compound & functional & remark & q$_{Hirshfeld}$(Ru) in the product [e] \\
\hline
the gas-phase oxidative addition RuCl4 + H2O → RuH(OH)Cl4 & ωB97X-V & a structure keeps a stray imaginary mode; spin-contaminated; a species has a lower, rearranged form; the path may end in a higher isomer of the product & 0.54 \\
the gas-phase oxidative addition Ru(CH2CHCH2)2 + CH3OH → RuH(CH2CHCH2)2(CH3O) & ωB97X-D3(BJ) & - & 0.46 \\